Relaxed structures from a DFT study of CHCCHCC adsorbed on Al/Co-terminated CoAl(110) precovered with 14.3 Al per nm²

They can include metastable forms and reference structures, such as a clean host or a free molecule. Learned potentials proposed many of the starting structures, and made any amorphous part.

A slab (Al45C5Co32H2), relaxed in rev-vdW-DF2 with the first 32 atoms held:
84
Lattice="9.8332 0 0 -3.2777 9.2708 0 0 0 25" pbc="T T F"
Al 0 0 6
Co 2.458 0 6
Al 4.917 0 6
Co 7.375 0 6
Co -0.819 2.318 6
Al 1.639 2.318 6
Co 4.097 2.318 6
Al 6.555 2.318 6
Al -1.639 4.635 6
Co 0.819 4.635 6
Al 3.278 4.635 6
Co 5.736 4.635 6
Co -2.458 6.953 6
Al 0 6.953 6
Co 2.458 6.953 6
Al 4.917 6.953 6
Co 0.819 1.159 8.007
Al 3.278 1.159 8.007
Co 5.736 1.159 8.007
Al 8.194 1.159 8.007
Al 0 3.477 8.007
Co 2.458 3.477 8.007
Al 4.917 3.477 8.007
Co 7.375 3.477 8.007
Co -0.819 5.794 8.007
Al 1.639 5.794 8.007
Co 4.097 5.794 8.007
Al 6.555 5.794 8.007
Al -1.639 8.112 8.007
Co 0.819 8.112 8.007
Al 3.278 8.112 8.007
Co 5.736 8.112 8.007
Co 2.451 0.007 9.996
Al 4.92 0.001 9.995
Al 1.646 2.332 10.043
Co 4.088 2.331 10.026
Al 6.554 2.321 10.008
Co 9.011 2.312 9.988
Co 0.83 4.644 10.008
Co 5.722 4.629 10.018
Al 8.19 4.634 9.998
Co 2.473 6.941 10.019
Al 4.914 6.936 10.043
Co -2.459 6.953 9.994
Al 0.005 6.96 10.002
Co 4.107 9.265 9.995
Al 6.553 9.263 9.999
Al 3.278 4.632 10.091
Al -0.018 3.473 11.945
Co 0.788 1.115 12.01
Al 3.254 1.127 11.997
Co 5.734 1.161 11.991
Al 8.184 1.169 12.028
Co 7.374 3.476 12.035
Co -0.814 5.814 12.008
Al 1.66 5.779 12.021
Al 6.571 5.785 11.983
Al -1.628 8.097 12.025
Co 0.848 8.12 11.996
Al 3.321 8.142 11.999
Co 5.769 8.117 12.047
Al 4.895 3.504 12.055
Co 2.4 3.421 12.313
Co 4.117 5.84 12.259
Al 5.037 0.016 14.006
Al 6.464 2.339 14.007
Al -1.512 4.623 13.971
Al 0.052 6.928 13.988
Al 6.494 9.249 14.037
Al 1.075 2.203 14.1
Al 5.341 7.03 14.139
Al 3.685 2.357 14.449
Al 2.721 6.897 14.493
Al 1.641 4.614 14.566
Al 4.497 4.707 14.612
Al -0.802 9.241 14.843
C -0.019 3.587 15.172
Al 8.491 1.678 15.592
C 7.253 5.116 15.57
C 5.976 5.766 15.619
C -0.898 3.519 16.253
C 7.879 4.406 16.617
H 5.586 5.994 16.63
H 7.404 4.293 17.602

A slab (Al45C5Co32H2), relaxed in rev-vdW-DF2 with the first 32 atoms held:
84
Lattice="9.8332 0 0 -3.2777 9.2708 0 0 0 25" pbc="T T F"
Al 0 0 6
Co 2.458 0 6
Al 4.917 0 6
Co 7.375 0 6
Co -0.819 2.318 6
Al 1.639 2.318 6
Co 4.097 2.318 6
Al 6.555 2.318 6
Al -1.639 4.635 6
Co 0.819 4.635 6
Al 3.278 4.635 6
Co 5.736 4.635 6
Co -2.458 6.953 6
Al 0 6.953 6
Co 2.458 6.953 6
Al 4.917 6.953 6
Co 0.819 1.159 8.007
Al 3.278 1.159 8.007
Co 5.736 1.159 8.007
Al 8.194 1.159 8.007
Al 0 3.477 8.007
Co 2.458 3.477 8.007
Al 4.917 3.477 8.007
Co 7.375 3.477 8.007
Co -0.819 5.794 8.007
Al 1.639 5.794 8.007
Co 4.097 5.794 8.007
Al 6.555 5.794 8.007
Al -1.639 8.112 8.007
Co 0.819 8.112 8.007
Al 3.278 8.112 8.007
Co 5.736 8.112 8.007
Al 0.011 0.008 10.035
Co 2.46 0.01 10.009
Al 4.918 0.005 10.009
Co -0.801 2.306 10.021
Co 4.085 2.326 10.021
Al 6.558 2.317 10.004
Co 0.814 4.623 10.016
Al 3.264 4.628 10.035
Co 5.731 4.641 9.993
Al 8.193 4.628 10.01
Co -2.456 6.947 9.997
Al -0.001 6.951 10
Co 2.452 6.961 10
Al 4.916 6.956 9.992
Co 4.105 9.269 10
Al 1.641 2.318 10.077
Al 8.194 1.123 12.007
Al 3.252 1.165 12.005
Co 5.735 1.173 12.023
Al 0.023 3.444 12.019
Al 4.946 3.517 11.987
Co 7.369 3.474 12.01
Co -0.825 5.782 12.048
Al 1.638 5.8 11.975
Co 4.112 5.836 12.002
Al 6.571 5.791 12.026
Al -1.647 8.112 11.956
Co 0.815 8.103 12.037
Al 3.267 8.131 12.024
Co 5.727 8.072 12.021
Co 0.796 1.12 12.27
Co 2.503 3.523 12.269
Al -0.084 7.007 13.938
Al 4.828 0.101 13.994
Al 6.667 2.175 14.032
Al -1.492 4.526 14.009
Al 4.9 6.987 14.032
Al 3.311 5.024 14.08
Al 6.587 8.804 14.114
Al 2.075 1.008 14.522
Al 4.046 2.575 14.462
Al 1.294 3.591 14.514
Al -0.627 1.968 14.619
Al 5.865 4.611 14.852
Al 2.615 7.407 15.249
C -1.603 8.389 15.271
C 1.893 5.35 15.636
C 0.745 6.239 15.589
C -1.022 7.62 16.118
H 2.223 5.007 16.637
C -0.108 6.723 16.628
H -0.057 6.449 17.688

A slab (Al45C5Co32H2), relaxed in rev-vdW-DF2 with the first 32 atoms held:
84
Lattice="9.8332 0 0 -3.2777 9.2708 0 0 0 25" pbc="T T F"
Al 0 0 6
Co 2.458 0 6
Al 4.917 0 6
Co 7.375 0 6
Co -0.819 2.318 6
Al 1.639 2.318 6
Co 4.097 2.318 6
Al 6.555 2.318 6
Al -1.639 4.635 6
Co 0.819 4.635 6
Al 3.278 4.635 6
Co 5.736 4.635 6
Co -2.458 6.953 6
Al 0 6.953 6
Co 2.458 6.953 6
Al 4.917 6.953 6
Co 0.819 1.159 8.007
Al 3.278 1.159 8.007
Co 5.736 1.159 8.007
Al 8.194 1.159 8.007
Al 0 3.477 8.007
Co 2.458 3.477 8.007
Al 4.917 3.477 8.007
Co 7.375 3.477 8.007
Co -0.819 5.794 8.007
Al 1.639 5.794 8.007
Co 4.097 5.794 8.007
Al 6.555 5.794 8.007
Al -1.639 8.112 8.007
Co 0.819 8.112 8.007
Al 3.278 8.112 8.007
Co 5.736 8.112 8.007
Al 4.918 0.004 10.012
Al 1.636 2.316 9.992
Co 4.096 2.318 9.991
Al 6.554 2.327 10.035
Co 8.997 2.327 9.999
Co 0.809 4.642 9.999
Al 3.287 4.641 10.03
Co 5.74 4.646 10.036
Al 8.184 4.637 10.04
Co 2.473 6.95 10.004
Al 4.917 6.941 10.045
Co 7.371 6.946 10.024
Al -0.001 6.957 10.011
Co -0.819 9.266 9.995
Co 4.104 9.266 10.011
Al 6.555 9.268 9.994
Co 0.826 1.133 11.979
Al 3.27 1.149 12.009
Al 8.195 1.18 12
Al 4.877 3.433 11.979
Al -0.006 3.461 11.981
Co 2.425 3.451 12.001
Al 1.651 5.805 11.961
Al -1.628 8.109 12.024
Co 0.795 8.131 12.029
Al 3.268 8.101 11.99
Co 5.734 1.152 12.052
Co -0.792 5.81 12.091
Al 6.574 5.844 12.055
Co 5.755 8.158 12.057
Co 7.34 3.536 12.203
Co 4.144 5.758 12.29
Al 0.016 0.08 14.025
Al 1.419 2.365 13.996
Al -1.388 4.648 14.029
Al 0.191 6.89 14.046
Al 4.903 7.294 14.021
Al 6.657 2.099 14.095
Al 2.779 4.591 14.077
Al 1.906 9.088 14.066
Al 5.422 4.553 14.397
Al 4.051 2.246 14.589
Al -0.738 9.232 14.733
Al 8.971 2.265 15.346
Al 2.65 6.864 15.326
C 5.582 5.942 15.89
C -1.35 4.044 16.014
C 4.554 6.927 16.012
C 7.747 5.014 16.373
C 6.79 5.973 16.621
H 4.744 7.749 16.726
H 6.98 6.75 17.373

A slab (Al45C5Co32H2), relaxed in rev-vdW-DF2 with the first 32 atoms held:
84
Lattice="9.8332 0 0 -3.2777 9.2708 0 0 0 25" pbc="T T F"
Al 0 0 6
Co 2.458 0 6
Al 4.917 0 6
Co 7.375 0 6
Co -0.819 2.318 6
Al 1.639 2.318 6
Co 4.097 2.318 6
Al 6.555 2.318 6
Al -1.639 4.635 6
Co 0.819 4.635 6
Al 3.278 4.635 6
Co 5.736 4.635 6
Co -2.458 6.953 6
Al 0 6.953 6
Co 2.458 6.953 6
Al 4.917 6.953 6
Co 0.819 1.159 8.007
Al 3.278 1.159 8.007
Co 5.736 1.159 8.007
Al 8.194 1.159 8.007
Al 0 3.477 8.007
Co 2.458 3.477 8.007
Al 4.917 3.477 8.007
Co 7.375 3.477 8.007
Co -0.819 5.794 8.007
Al 1.639 5.794 8.007
Co 4.097 5.794 8.007
Al 6.555 5.794 8.007
Al -1.639 8.112 8.007
Co 0.819 8.112 8.007
Al 3.278 8.112 8.007
Co 5.736 8.112 8.007
Al -0.001 0.004 9.983
Co -0.822 2.33 9.997
Al 1.644 2.328 10.005
Co 4.101 2.308 10.01
Al 6.565 2.324 10.001
Co 0.82 4.639 10.016
Al 3.278 4.634 10.04
Co 5.735 4.639 10.014
Al 8.19 4.645 10.022
Al 4.907 6.942 10.025
Co -2.458 6.957 10.011
Al -0.009 6.955 10.028
Co 2.455 6.954 10.024
Co -0.816 9.264 10.004
Al 1.636 9.258 10.02
Co 4.092 9.264 10.003
Al 3.244 1.135 12
Co 0.794 1.174 11.955
Co 5.762 1.177 12.006
Al 8.192 1.174 12.009
Al -0.037 3.501 12.005
Al 4.893 3.474 11.976
Al 1.644 5.806 11.979
Al 6.548 5.835 12.019
Al 3.3 8.083 12.042
Co 5.748 8.157 11.986
Co 2.435 3.431 12.124
Co 7.361 3.488 12.076
Co 4.128 5.75 12.138
Co -0.84 5.8 12.093
Al -1.646 8.114 12.051
Co 0.78 8.112 12.121
Al 5.078 0.038 13.89
Al 0.027 0.025 13.98
Al 1.365 2.311 14.021
Al 6.52 2.349 14.01
Al 8.062 4.781 14.095
Al 0.15 6.701 14.095
Al 5.05 7.232 14.052
Al 2.673 4.736 14.157
Al 3.885 2.444 14.523
Al 5.361 4.739 14.494
Al -0.778 9.214 14.709
Al 2.76 7.082 15.088
Al -0.863 2.674 15.298
C 7.4 1.603 15.782
C 0.298 7.848 15.827
C 1.528 8.635 15.807
C 6.525 0.91 16.387
C 5.49 0.105 16.817
H -0.127 7.524 16.791
H 5.16 0.131 17.862

A slab (Al45C5Co32H2), relaxed in rev-vdW-DF2 with the first 32 atoms held:
84
Lattice="9.8332 0 0 -3.2777 9.2708 0 0 0 25" pbc="T T F"
Al 0 0 6
Co 2.458 0 6
Al 4.917 0 6
Co 7.375 0 6
Co -0.819 2.318 6
Al 1.639 2.318 6
Co 4.097 2.318 6
Al 6.555 2.318 6
Al -1.639 4.635 6
Co 0.819 4.635 6
Al 3.278 4.635 6
Co 5.736 4.635 6
Co -2.458 6.953 6
Al 0 6.953 6
Co 2.458 6.953 6
Al 4.917 6.953 6
Co 0.819 1.159 8.007
Al 3.278 1.159 8.007
Co 5.736 1.159 8.007
Al 8.194 1.159 8.007
Al 0 3.477 8.007
Co 2.458 3.477 8.007
Al 4.917 3.477 8.007
Co 7.375 3.477 8.007
Co -0.819 5.794 8.007
Al 1.639 5.794 8.007
Co 4.097 5.794 8.007
Al 6.555 5.794 8.007
Al -1.639 8.112 8.007
Co 0.819 8.112 8.007
Al 3.278 8.112 8.007
Co 5.736 8.112 8.007
Al 0.003 0.008 10.013
Co 2.455 -0.001 10.017
Al 4.897 0 10.04
Co -0.811 2.318 10.008
Al 1.634 2.326 10.023
Co 4.099 2.322 9.998
Al 6.548 2.311 10.015
Al -1.637 4.636 10.008
Co 0.819 4.641 10.002
Al 3.286 4.637 10.022
Co 5.737 4.64 10.008
Al 4.915 6.943 10.026
Al -0.003 6.968 10.035
Co 2.456 6.95 9.998
Co 7.367 6.954 10
Co 4.092 9.269 10.002
Al 3.218 8.113 11.927
Al 3.275 1.197 11.97
Al 8.185 1.168 11.99
Al -0.005 3.485 12.048
Co 2.451 3.494 12.049
Al 4.92 3.476 11.999
Co 7.377 3.468 12.003
Co -0.821 5.775 12.025
Al 1.652 5.814 11.96
Al 6.565 5.826 12.036
Al -1.689 8.069 12.007
Co 5.714 8.158 12.041
Co 0.841 1.143 12.102
Co 5.713 1.169 12.11
Co 4.14 5.759 12.148
Co 0.701 8.149 12.239
Al 4.668 7.287 13.946
Al 6.729 2.264 14.048
Al 8.157 4.683 14.039
Al 9.746 0.062 14.052
Al 1.616 2.429 14.063
Al 2.922 4.794 14.131
Al 0.248 6.499 14.078
Al 2.171 9.08 14.177
Al 5.567 4.757 14.449
Al -0.52 9.168 14.358
Al 4.191 2.234 14.556
Al -0.741 2.445 15.077
C -2.012 8.358 15.393
C 4.984 6.403 15.725
Al 2.256 6.942 15.665
C 3.765 5.618 16.001
C 6.98 7.69 16.068
C 5.953 6.942 16.613
H 3.711 4.999 16.914
H 5.893 6.815 17.701
